When In6AlP7 (R3m) is calculated with GFN1-xTB (tight binding), the cell volume per atom is 25.8 Å^3/atom. We ran DFT (PBEsol) on FeCoPtNi (Pmmm) and found that its electronic density of states near the Fermi level (within about 0.2 eV) is 0.720 states/eV per atom, its spin polarization around the Fermi energy is -42.43 % and its maximum local spin moment is 2.830 Bohr magnetons. When GeSi3O8 (Immm) (at 2 GPa) is calculated with rigid-ion Morse (force field) (remark: without LO-TO splitting), the highest-frequency Γ mode without LO–TO splitting is 1044 cm^-1. When CdPbP2 (R3m) is calculated with PET-MAD-S 1.6 (machine-learned potential), the bulk modulus K is 54 GPa.